According to PBEsol, layered lithium nickel oxide (R-3m, no. 166) has a density of states N(E) averaged over approximately E_F ± 0.4 eV of 0.545 states/eV per atom, a spin polarization around the Fermi energy of 90.09 % and a maximum local spin moment of 0.745 μB.
According to PBEsol, LaMnO3 (Pnma) (+1.6% biaxial strain in the (001) plane) has a density of states N(E) averaged over approximately E_F ± 0.4 eV of 0.212 states/eV per atom, a spin polarization around the Fermi energy of 14.09 %, a maximum local spin moment of 3.206 μB, an energy difference ΔE with respect to the unstrained lattice of 3.207 meV/atom and an average in-plane stress (tensile positive) of 2.914 GPa. Measurements on unstrained LaMnO3 (orthorhombic, Pnma) find an ordered moment of 3.7 μB (for Mn, 4.2 K).
At the PBEsol level, monoclinic Co1 Ni1 Si4 (C2/m, no. 12) ([100] axis strained uniaxially by -3.6%) shows a density of states N(E) averaged over approximately E_F ± 0.4 eV of 0.179 states/eV per atom, an energy difference ΔE with respect to the unstrained lattice of 13.87 meV/atom and a σ_uniaxial (tensile > 0) of -9.829 GPa.
According to LDA, tetragonal Ir4 Pt1 Ru1 Si6 (I-42m, no. 121) has a density of states N(E) averaged over approximately E_F ± 0.4 eV of 0.532 states/eV per atom.
At the PBE level, pyrite-type silicon diphosphide (Pa-3, no. 205) shows a density of states N(E) averaged over approximately E_F ± 0.4 eV of 0.123 states/eV per atom.
According to MS2, FeB-type TiSi (Pnma) has a density of states N(E) averaged over approximately E_F ± 0.4 eV of 0.367 states/eV per atom.
According to LDA, monoclinic Al6 Cu4 Ni1 Ru1 (P2/m, no. 10) has a density of states N(E) averaged over approximately E_F ± 0.4 eV of 0.308 states/eV per atom.
According to r2SCAN, monoclinic ordered W0.25Mo0.75Te2 (Pm, no. 6) has a density of states N(E) averaged over approximately E_F ± 0.4 eV of 0.304 states/eV per atom.
At the AM05 level, trigonal Co1 Cu2 Pd3 Sn6 (P-3m1, no. 164) (remark: doubtful: the average over energy may be far from the value at the Fermi level itself, and can even change the other way) shows a density of states N(E) averaged over approximately E_F ± 0.4 eV of 0.503 states/eV per atom.
According to r2SCAN, monoclinic C1 N3 Ti8 (P2/m, no. 10) (at 6 GPa) has a density of states N(E) averaged over approximately E_F ± 0.4 eV of 0.479 states/eV per atom.
At the PBE level, PtNiAu2 (P2/m) (on the lattice of PtPdAu2) (remark: doubtful) shows a density of states N(E) averaged over approximately E_F ± 0.4 eV of 0.999 states/eV per atom and a spin polarization around the Fermi energy of -48.08 %.
At the LDA level, HfZrTi2Ge4Si4 (C222) shows a density of states N(E) averaged over approximately E_F ± 0.4 eV of 0.367 states/eV per atom.
According to LDA, monoclinic ordered Zr0.5Ti0.5N (C2/m, no. 12) (ordered variant in C2/m) has a density of states N(E) averaged over approximately E_F ± 0.4 eV of 0.364 states/eV per atom.
According to PBEsol, trigonal Cr2 Mn1 P3 (P-3m1, no. 164) (lattice fixed to that of Cr2MnAs3) (remark: doubtful) has a density of states N(E) averaged over approximately E_F ± 0.4 eV of 0.710 states/eV per atom.
At the WC level, orthorhombic lanthanum titanium trioxide (Pnma, no. 62) ((001)-plane biaxial strain: +1.5%) (remark: doubtful: the average over energy may be far from the value at the Fermi level itself, and can even change the other way) shows a density of states N(E) averaged over approximately E_F ± 0.4 eV of 0.432 states/eV per atom.
At the PBE level, Zr4Co2In5 (P2/m) (+3% biaxial strain in the (001) plane) shows a density of states N(E) averaged over approximately E_F ± 0.4 eV of 0.565 states/eV per atom, an energy difference ΔE with respect to the unstrained lattice of 17.51 meV/atom and an average in-plane stress (tensile positive) of 4.213 GPa.